Simulation summary

When bis(hexafluoroacetylacetonato)copper adsorbed on a-SiO2 (4.1 OH/nm²) (at a gas pressure of 10 Pa, in a 2.90 nm² simulation cell) is calculated with transition-state theory on r²SCAN+rVV10 (remark: not checked against measurements; one patch of a glass that a learned potential made; the slab has a lower form), the log10 θ_eq of the intact molecule at 250 °C, neglecting reactions is -2.0.
We ran transition-state theory on r²SCAN+rVV10 on MoCl5 adsorbed on a full inhibitor layer of benzaldehyde (bound by benzaldehyde → benzaldehyde*; 2.2 per nm²) on pristine TiN(100) (at a gas pressure of 10 Pa, in a 1.78 nm² simulation cell) (remark: not checked against measurements; with estimated vibrations) and found that its log10 θ_eq of the intact molecule at 400 °C, neglecting reactions is 0.0.
We ran transition-state theory on rev-vdW-DF2//r²SCAN+rVV10 on tetrakis(dimethylamido)hafnium adsorbed on a full inhibitor layer of butyl(dimethylamino)dimethylsilane (bound by SiMe2(nBu)(NMe2) + H* → SiC6H15* + C2H7N; 2.5 per nm²), less one molecule per cell, on a-HfO2 (6.7 OH/nm²) (at a gas pressure of 10 Pa, in a 1.19 nm² simulation cell) (remark: not checked against measurements; one patch of a glass that a learned potential made; with estimated vibrations) and found that its log10 θ_eq of the intact molecule at 250 °C, neglecting reactions is -16.3.
We ran transition-state theory on optB88-vdW//r²SCAN+rVV10 on MoF6 adsorbed on β-Si3N4(0001) with 6.0 Cl and 6.0 NH per nm² (1.50 nm² cell, gas at 10 Pa) (remark: not checked against measurements) and found that its log10 θ_eq of the intact molecule at 250 °C, neglecting reactions is -9.1.
We ran transition-state theory on optB88-vdW//r²SCAN+rVV10 on isopropoxodimethylaluminium adsorbed on a full inhibitor layer of butanethiol (bound by BuSH → C4H9S* + ½ H2; 6.1 per nm²) on bare W(110) (1.48 nm² cell, gas at 10 Pa) (remark: not checked against measurements; with estimated vibrations) and found that its log10 θ_eq of the intact molecule at 250 °C, neglecting reactions is -9.4.
We ran transition-state theory on HSE06-D3(BJ)//r²SCAN+rVV10 on MoCl5 adsorbed on a full inhibitor layer of pinacolborane (bound by HBpin + H* → BC6H12O2* + H2; 2.7 per nm²), less one molecule per cell, on a-Al2O3 (7.2 OH/nm²) (at a gas pressure of 10 Pa, in a 1.11 nm² simulation cell) (remark: not checked against measurements; one patch of a glass that a learned potential made; the slab has a lower form; with estimated vibrations) and found that its log10 θ_eq of the intact molecule at 400 °C, neglecting reactions is -4.3.
When (cyclopentadienyl)tris(dimethylamido)hafnium adsorbed on a full inhibitor layer of butanoic acid (bound by nPrCOOH → C4H7O2* + ½ H2; 6.1 per nm²), less one molecule per cell, on clean (111) surface of copper (at a gas pressure of 10 Pa, in a 1.48 nm² simulation cell) is calculated with transition-state theory on rev-vdW-DF2//r²SCAN+rVV10 (remark: not checked against measurements; with estimated vibrations), the log10 θ_eq of the intact molecule at 250 °C, neglecting reactions is -11.1.
We ran transition-state theory on r²SCAN+rVV10 on bis(hexafluoroacetylacetonato)copper adsorbed on a full inhibitor layer of aniline (bound by aniline → C6H6N* + ½ H2; 1.9 per nm²), less one molecule per cell, on bare Ru(0001) (1.57 nm² cell, gas at 10 Pa) (remark: not checked against measurements; with estimated vibrations) and found that its log10 θ_eq of the intact molecule at 250 °C, neglecting reactions is 0.0.
We ran transition-state theory on rev-vdW-DF2//r²SCAN+rVV10 on bis(ethylcyclopentadienyl)ruthenium adsorbed on a full inhibitor layer of (dimethylamino)trimethylsilane (bound by SiMe3(NMe2) + H* → SiC3H9* + C2H7N; 2.8 per nm²), less one molecule per cell, on wurtzite CoO(0001) with 5.7 bridging OH per nm² (a model of cobalt's native oxide) (1.40 nm² cell, gas at 10 Pa) (remark: not checked against measurements; this method nearly closes the oxide's gap; with estimated vibrations) and found that its log10 θ_eq of the intact molecule at 250 °C, neglecting reactions is -7.2.